Simulation summary

A neutral Nb vacancy in NbPS in Immm (30-atom cell) was studied in PBEsol, where its density of states within about 0.4 eV of the Fermi level equals 0.305 states/eV per atom.
Within SCAN, Si5C3SnGe in Cm is found to have a density of states within about 0.4 eV of the Fermi level of 0.133 states/eV per atom.
Within optB88-vdW, HfTiSe2Te2 in P2/m is found to have a density of states within about 0.4 eV of the Fermi level of 0.304 states/eV per atom.
Within PBE, Na(Ca) in cubic Laves phase CaPt2 (1 out of 8) is found to have a density of states within about 0.4 eV of the Fermi level of 0.565 states/eV per atom.
Si substituting for Ge in ThRu2Ge2 in I4/mmm (1 in 10) was studied in r2SCAN, where its density of states within about 0.4 eV of the Fermi level equals 0.433 states/eV per atom.
Within optB86b-vdW, TaTi3O8 in Pmmm is found to have a density of states within about 0.4 eV of the Fermi level of 0.515 states/eV per atom.
Within TPSS, Sb substituting for Sn (next to 4 Si) in SnGeSi in P3m1 (1 in 8) is found to have a density of states within about 0.4 eV of the Fermi level of 0.207 states/eV per atom.
A neutral Si-on-Ti antisite in TiSi in Cmmm (32-atom cell) was studied in LDA, where its density of states within about 0.4 eV of the Fermi level equals 0.624 states/eV per atom.
pyrite-type PdSb2 was studied in PBE, where its density of states within about 0.4 eV of the Fermi level equals 0.341 states/eV per atom.
Sb(W) (site 1 of 2) in WSiC2 in P3m1 (1 out of 8) was studied in PBEsol, where its density of states within about 0.4 eV of the Fermi level equals 0.298 states/eV per atom.
Within PBEsol, MnAsO3 in R3m is found to have a density of states within about 0.4 eV of the Fermi level of 0.152 states/eV per atom, a spin polarisation near the Fermi level of 93.45 % and a largest spin moment on one atom of 3.661 μB.
TiNbGe2 in Cmmm was studied in AM05, where its density of states within about 0.4 eV of the Fermi level equals 0.589 states/eV per atom.
Si7C in P-43m was studied in optB88-vdW, where its density of states within about 0.4 eV of the Fermi level equals 0.068 states/eV per atom and its energy of mixing from C and Si in the Fd-3m structure equals 168.1 meV/atom.
Within PBE+D3(BJ), neutral V(Se) (site 6 of 7) in TiPt3SSe7 in Pm (24-atom simulation cell) is found to have a density of states within about 0.4 eV of the Fermi level of 0.320 states/eV per atom.
Ti substituting for V in VMoB4 in Pmmm (1 in 4) was studied in PBEsol, where its density of states within about 0.4 eV of the Fermi level equals 0.421 states/eV per atom.
Within r2SCAN+SOC, a neutral Au vacancy in Cu5AuSn2 in Amm2 (32-atom cell) is found to have a density of states within about 0.4 eV of the Fermi level of 0.278 states/eV per atom.